Simulation summary

According to PW91, LiLa3Ag4 (No. 229) has an electronic DOS in a window of about ±0.4 eV centered on the Fermi energy of 0.892 states/eV per atom.

According to LDA, a two-dimensional structure of WMoO6 (No. 31) (1L) (remark: doubtful) has an E_vac − E_CBM of 6.99 eV.

According to GGA-PBEsol, PdNiSi (No. 189) has an electronic DOS in a window of about ±0.4 eV centered on the Fermi energy of 0.234 states/eV per atom.

At the LDA level, TiMoSe4 (P-6m2) shows an electronic DOS in a window of about ±0.4 eV centered on the Fermi energy of 0.282 states/eV per atom.

At the r²SCAN level, WMoAl10 (No. 149) shows an electronic DOS in a window of about ±0.4 eV centered on the Fermi energy of 0.175 states/eV per atom.

According to GGA-PBEsol, L12 PtCu3 has an electronic DOS in a window of about ±0.4 eV centered on the Fermi energy of 0.412 states/eV per atom.

According to r2SCAN+D3(BJ), the point defect In_Sn in romarchite (SnO) (1 out of 16) has an electronic DOS in a window of about ±0.4 eV centered on the Fermi energy of 0.084 states/eV per atom.

According to GGA-PBEsol, the (100) face of BaSrSi4 (No. 119) (4.5 Å slab) has an electronic DOS in a window of about ±0.2 eV centered on the Fermi energy of 0.595 states/eV per atom.

According to SevenNet-0 (machine-learned potential), Ga substituting for Si (site 1 of 3) in SnSi3Ge4 (R3m) (1 in 12) has an energy of substitution of -0.09 eV.

At the RPBE level, the (11-20) face of Si2GeSn (No. 156) (H-terminated 8.1 Å slab) (remark: doubtful: it includes the strain energy of another functional's geometry) shows a γ (relative to bulk and molecular H2) of 0.186 J/m².

According to GGA-PBEsol, the point defect Nb_Sn in perovskite BaSnO3 (1 out of 8) has a length of lattice vector a of 4.152 angstrom, a ⟨d⟩ from the doped site to its 6 NNs of 1.996 angstrom and a relative change in volume per atom of 1.234 %.

At the r²SCAN level, the (001) face of epsilon-FeSi (8.8 Å slab) (remark: doubtful: it includes the strain energy of another functional's geometry) shows a γ_surf of 2.72 J/m².

According to PET-OMat-S (machine-learned potential), the (11-20) face of CdHgTe2 (No. 156) (9.2 Å slab) has a γ_surf of 0.11 J/m².

At the GGA-PBE level, the (100) face of Li2AgSb (No. 63) (4.0 Å slab) shows a γ_surf of 0.42 J/m².

At the GGA-PBE level, the (010) face of TiVO4 (No. 65) (6.6 Å slab) (remark: doubtful: the gap is so narrow that the bands may be crossed or inverted) shows a calculated bandgap of 0.05 eV.

At the PW91 level, the (110) face of CsCl-type ScAg (12.2 Å slab) shows a γ_surf of 1.25 J/m².

According to WC, the point defect Sb_Ti in a sheet of TiSe2 (in-plane strain εxx = εyy = +3%, 14.3% Sb) has a vacuum work function of 5.49 eV.

At the HSE06@PBE level, a sheet of GaSe shows a VBM depth below vacuum of 5.97 eV.

At the GGA-PBEsol level, the (10-10) surface of NiFe (R-3m) (3.6 Å film) shows a γ_surf of 2.66 J/m².

According to GGA-PBE, the (11-20) face of YCoO3 (No. 167) (7.9 Å slab) (remark: doubtful: it includes the strain energy of another functional's geometry) has a γ_surf of 1.14 J/m².

At the HSE06@PBE level, the (100) face of InGaSeTe (No. 5) (8.4 Å slab) shows a VBM depth below vacuum of 5.21 eV.

According to r2SCAN+rVV10, the point defect Cu_i^× in Pb2SnI6 (No. 164) (36-atom cell, μi = μi(pure element)) (remark: doubtful: it includes the strain energy of another functional's geometry) has a defect formation enthalpy ΔHf of 2.18 eV.

At the PBE+D3(BJ) level, Cs2HgTeS (No. 26) (remark: doubtful: it includes the strain energy of another functional's geometry) shows a mixing energy relative to Cs2HgS2 and Cs2HgTe2 in the Pbam structure of 12.66 meV per atom.

According to r²SCAN, the point defect As_Se (next to 3 Bi) in a sheet of Bi3SbSe3Te3 (1 out of 6) has an energy of substitution of 1.56 eV.

According to GGA-PBE, the (11-20) surface of SnSiGe2 (R3m) (8.3 Å film, hydrogen-capped) has a VBM depth below vacuum of 4.58 eV.

According to PET-OMat-S (machine-learned potential), the point defect Vac_N^× in ScInAl2N4 (No. 82) (32-atom cell, μi = μi(pure element)) has a defect formation enthalpy ΔHf of 2.85 eV.

At the GGA-PBEsol level, Pb6S5Se (No. 12) shows a formation energy from the elements of -0.55 eV/atom.

According to PET-OMAD-S (machine-learned potential), a two-dimensional structure of Zr4S6TeSe has a mixing energy relative to isostructural Zr2S3Se and Zr2S3Te sheets of 0.994 meV per atom.

According to optB86b-vdW, the (010) face of W2Si3Ge (No. 38) (4.6 Å slab) (remark: doubtful) has an electronic DOS in a window of about ±0.2 eV centered on the Fermi energy of 0.791 states/eV per atom.

According to PBE+D3(BJ), the point defect As_Se (next to 3 Mo) in MoVS2Se2 (No. 156) (1 out of 8) has an electronic DOS in a window of about ±0.4 eV centered on the Fermi energy of 0.451 states/eV per atom, a spin polarization around the Fermi energy of -19.38 %, a cell spin magnetic moment of 3.133 Bohr magnetons and a largest atomic spin magnetic moment of 0.770 Bohr magnetons.

According to GGA-PBE, Mo2Fe (No. 69) has an atomic volume of 14.5 A^3/atom.

At the GGA-PBEsol level, K2NaCl3 (P-3m1) (under +1.5% of biaxial strain in the (0001) plane ({111} on the underlying cubic axes)) (remark: doubtful) shows a c lattice constant of 10.29 angstrom.